Simulation summary

formula & system & theory & remark & result \\
\hline
CHOH* → HCO* + H* on Ni(111) & - & rev-vdW-DF2 & not checked against measurements & reaction energy at infinite separation of the adsorbed species -0.49 eV \\
bare Cu(111) & reaction EtSH → SH* + C2H5* (EtSH = ethanethiol), 0.88 nm² cell & rev-vdW-DF2//r2SCAN+rVV10 & not checked against measurements & E(adsorbed products) − E(separated reactants) -0.64 eV \\
Mo(CH₂CHCH₂)₂* → Mo(CH₂CHCH₂)(CH₂CHCH)* + H* on Mo(110) & - & RPBE//rev-vdW-DF2 & this method puts whole depositions too far uphill & reaction energy at infinite separation of the adsorbed species -0.26 eV \\
the reaction SiClF2* → SiClF* + F* on Mo/Si-terminated tetragonal MoSi2(110) & - & r2SCAN+rVV10//rev-vdW-DF2 & not checked against measurements & reaction energy at infinite separation of the adsorbed species 0.83 eV \\
CHCCHCHCC* → CCHCHCC* + CH* on Ru(101̄1) & - & RPBE//rev-vdW-DF2 & not checked against measurements & reaction energy at infinite separation of the adsorbed species -0.65 eV \\
CHNC(CH₃)NC* → CH₃CNCH* + CN* on Ir(111) & - & optB88-vdW//rev-vdW-DF2 & not checked against measurements & reaction energy at infinite separation of the adsorbed species 1.07 eV \\
AlN(0001), with NH2 on three in four of the top Al atoms and NH3 on the rest & reaction N-H* + Mo(MeCp)(CO)2(NO) → N-Mo(CO)2(NO)* + MeCpH (Mo(MeCp)(CO)2(NO) = dicarbonyl(methylcyclopentadienyl)(nitrosyl)molybdenum), 1.00 nm² cell & optB88-vdW//r2SCAN+rVV10 & not checked against measurements; the gaseous product is hardly bound there; the polar slab has an unscreened field & E(adsorbed products) − E(separated reactants) 1.82 eV \\
SiH₃CH₃* → SiH₂CH₃* + H* on the Si-terminated NiSi₂(111) surface & - & r2SCAN+rVV10//rev-vdW-DF2 & not checked against measurements & reaction energy at infinite separation of the adsorbed species -0.98 eV \\
CH₂CO* → CH₂* + CO* step on Si-terminated RhSi(011), MnP prototype, with b < a < c & - & optB88-vdW//rev-vdW-DF2 & not checked against measurements & reaction energy at infinite separation of the adsorbed species 0.16 eV \\
the reaction AlH(CH3)2* + TaF5* → AlH(CH3)2F* + TaF4* on Al-terminated Al3Ta(110) & - & rev-vdW-DF2 & this method puts whole depositions too far uphill & reaction energy at infinite separation of the adsorbed species -0.34 eV \\
Rh(C₂H₅)* ⟶ Rh* + C₂H₅* dissociation on the mixed Al/Rh-terminated (110) facet of RhAl & - & optB88-vdW//rev-vdW-DF2 & this method puts whole depositions too far uphill & reaction energy at infinite separation of the adsorbed species 0.39 eV \\
Cl transfer from ScCp2Cl* to AlH₂* to form ScCp2* and AlH₂Cl* on Al/Sc-terminated Al₃Sc(111) & - & r2SCAN+rVV10//rev-vdW-DF2 & this method puts whole depositions too far uphill & reaction energy at infinite separation of the adsorbed species 0.29 eV \\
CCHCHCCHC(a) → CCHCHC(a) + CHC(a) on iodine-precovered rhodium (111) at 3.0 I nm⁻² & 1.01 nm² surface supercell & optB88-vdW//rev-vdW-DF2 & not checked against measurements & reaction energy at infinite separation of the adsorbed species 0.27 eV \\
SiClI* → SiCl* + I* on the Si-terminated TaSi₂(101̄2) surface & - & optB88-vdW//rev-vdW-DF2 & not checked against measurements; the surface itself rearranges & reaction energy at infinite separation of the adsorbed species -0.91 eV \\
non-crystalline SiO₂ with free OH at an areal density of 1.4 nm⁻² & etch step (*O)3SiF + HF(g) + H2O(g) → (*O)2SiF2 + *OH + H2O(g) (HF breaking the Si-O back bond, with H2O as the proton's relay), cleavage of the 1.66 Å bond of the Si initially coordinated by F at 1.58 Å and O at 1.62, 1.64 and 1.66 Å, cell area 1.45 nm² & HSE06-D3(BJ)//r2SCAN+rVV10 with a ωB97M-V cluster correction & not checked against measurements; one patch of a glass that a learned potential made; one site of one small amorphous model; the surface is metastable, as it has a lower form & ΔE_rxn from isolated reactants to adsorbed products (before desorption) -2.36 eV \\
amorphous Al₂O₃ film surface with an areal OH density of 7.2/nm² & reaction [C5H7O2]* + Mo(cht)(CO)3 → [C5H7O2]Mo(cht)(CO)2* + CO (Mo(cht)(CO)3 = tricarbonyl(cycloheptatriene)molybdenum) at a full inhibitor layer of acetylacetone (enol) (bound by Hacac + OH* → C5H7O2* + H2O; 3.6 per nm²), 1.11 nm² surface unit cell & r2SCAN+rVV10 & not checked against measurements; one patch of a glass that a learned potential made; the slab has a lower form & E(adsorbed products) − E(separated reactants) 0.92 eV \\
SiI₃N(C(CH₃)(NCH₃))(CH₃)* → Me-amd* + SiI₃* on the Ni/Si-terminated NiSi(111) surface & Me-amd: N,N'-dimethylacetamidinate & rev-vdW-DF2 & not checked against measurements; a lower, chelated state may have been missed & reaction energy at infinite separation of the adsorbed species -1.98 eV \\
TiN(111) ending in a complete oxygen layer at the would-be nitrogen sites, with every third O atom bonded to H & reaction O-H* + HfCp(OMe)3 → O-Hf(C5H5)(OMe)2* + MeOH (with further changes of bonds; HfCp(OMe)3 = (cyclopentadienyl)trimethoxohafnium), 0.93 nm² surface unit cell & optB88-vdW//r2SCAN+rVV10 & not checked against measurements; other bonds change too & energy of the separated products relative to the separated reactants -1.47 eV; byproduct desorption energy, E_des 0.22 eV \\
clean tungsten (110) surface & reaction Si2Cl6 → Si2Cl3* + Cl* + Cl* + Cl* (in which further bonds part too), 1.13 nm² surface unit cell & optB88-vdW//r2SCAN+rVV10 & not checked against measurements; other bonds change too & reaction energy with the products still adsorbed and the surface annealed, referenced to the separated reactants -5.40 eV \\
Re(0001) with 8.6×10¹⁴ cm⁻² F adsorbed on the terrace & etch step *ReF5 + *F → ReF6(g) (the Re is an adatom, and takes F from the terrace), surface unit cell of 1.05 nm² & rev-vdW-DF2//r2SCAN+rVV10 & not checked against measurements; the open-shell product is less sure & reaction energy to the separated products 2.36 eV; reaction energy of the product desorption step 1.12 eV; energy to desorb the gaseous product from its lowest-energy adsorbed form found 1.09 eV \\
4H-SiC(0001) with 1 ML of H (one atop each surface Si) & reaction Si-H* + HfCl4 → Si-HfCl3* + HCl, 0.98 nm² surface unit cell & optB88-vdW//r2SCAN+rVV10 & not checked against measurements; on the hexagonally stacked one of this polytype's two terraces & E(adsorbed products) − E(separated reactants) 1.83 eV; energy of the separated products relative to the separated reactants 2.08 eV; byproduct desorption energy, E_des 0.24 eV \\
a-Si₃N₄ with an areal density of 4.3 per nm² for NH₂ and 4.3 per nm² for NH & reaction N-H* + Ru(PhEt)(Et-chd) → N-Ru(Et-chd)(PhEt·H)* (Ru(PhEt)(Et-chd) = (1-ethyl-1,4-cyclohexadiene)(ethylbenzene)ruthenium) at a full inhibitor layer of acetic acid (bound by AcOH + NH2* → C2H3O2* + NH3; 4.3 per nm²), less one molecule per cell,, 1.16 nm² surface unit cell & rev-vdW-DF2//r2SCAN+rVV10 & not checked against measurements; its edge-sharing tetrahedra may be unusually reactive; one patch of a glass that a learned potential made; the slab has a lower form & E(adsorbed products) − E(separated reactants) 1.08 eV \\
dissociation of adsorbed MoO(NH)(OH) into adsorbed Mo(NH)(OH) and O on Mo/N-terminated β-Mo₂N(001) & - & optB88-vdW//rev-vdW-DF2 & this method puts whole depositions too far uphill & reaction energy at infinite separation of the adsorbed species 0.22 eV \\
Cu2O(100) with 5.6 bridging OH per nm² (a model of copper's native oxide) & reaction O-H* + HfCl4 → O-HfCl3* + HCl at a full inhibitor layer of acetic acid (bound by AcOH + OH* → C2H3O2* + H2O; 5.6 per nm²), less one molecule per cell,, 1.43 nm² cell & optB88-vdW//r2SCAN+rVV10 & not checked against measurements & energy of the separated products relative to the separated reactants -1.00 eV \\